Calculated properties

Compound	Space group	System	Functional	Remark	Result
Zr₃Ti₃V₂C₄N₄	P2/m	-	MACE-MPA-0 (machine-learned potential)	-	shear modulus (Hill average) 149.8 GPa; Young's modulus (Hill average) 376.7 GPa; highest zone-centre vibration of the computed cell 679.9 cm⁻¹; energy of mixing from Ti3VC2N2 and Zr3VC2N2 in the R-3m structure 41.90 meV/atom
AgBiS	Pnma	(010) slab, 6.6 Å slab	GGA-PBE	-	theoretical smallest direct gap 0.733 eV
CoNiSi₄	P4/mmm	(101) slab, 12.4 Å slab	GGA-PBE	-	surface energy 1.31 J/m²
ordered MoSe₀.₅Te₁.₅	P3m1	neutral missing Te atom (site 1 of 3), 24-atom simulation cell	rev-vdW-DF2	-	mean outward shift of the defect site's first shell of neighbours -0.095 Å; largest shift of a host atom 0.121 Å
Mo3B2	P4/mbm	-	optB86b-vdW	-	density of states within about 0.4 eV of the Fermi level 0.527 states/eV per atom
WMoSTe₃	Pm	-	HSE06@PBE	-	theoretical band gap 1.02 eV
ordered Zr₀.₅Ti₀.₅Li	Imma	-	PET-OMat-S (machine-learned potential)	-	formation energy 0.10 eV per atom
RuB2	Pmmn	(100) surface, 5.7 Å film	r²SCAN	-	work function 5.09 eV
SnGeSi4N8	Pm	neutral Si vacancy (site 4 of 4), 28-atom cell, from the pure elements	DFT-LDA	doubtful: it includes the strain energy of another functional's geometry	formation energy 11.59 eV
ZrO2	P42/nmc	(100) surface, 9.1 Å film	GGA-PBE	-	ionization potential 5.07 eV
GaAl₆	R-3m	Ge substitutional on Al (site 2 of 3), sublattice concentration 1/24	GGA-PBEsol	doubtful	density of states within about 0.4 eV of the Fermi level 0.368 states/eV per atom
NiFe	P4mm	(110) slab, 3.5 Å slab	GGA-PBE	-	theoretical band gap 0.00 eV
Sb₂SeTe₂	R3m	neutral missing Se atom, 35 atoms per supercell, pure elements as reference	PBE+D3(BJ)	-	formation energy 1.72 eV
InAs	-	(110) film, about 9 Å thick, with Sb for the outermost As	GGA-PBEsol	-	mean distance to the nearest neighbour 2.652 Å; height between the outermost atoms 7.539 Å; distance from a replaced site to the nearest atom of the rest of the film 2.766 Å
Mg₄SnSiO₈	F-43m	-	HSE06@PBE	-	theoretical widest gap near the Fermi level 4.766 eV; theoretical gap between filled and empty levels 4.766 eV
PbSnSTe	R3m	-	GGA-PBE	-	formation energy -0.39 eV per atom